Computed values

Cs2CuHgF6 in I4/mmm, bands: r2scan by constrained RPA (on r2SCAN's bands without spin) -> cRPA Hubbard U for the frontier d bands 4.1 eV, frontier d-band interaction-to-bandwidth ratio U/W (cRPA) 12.30, ion-to-ion electron-transfer cost over the orbitals' spread due to hopping 11.95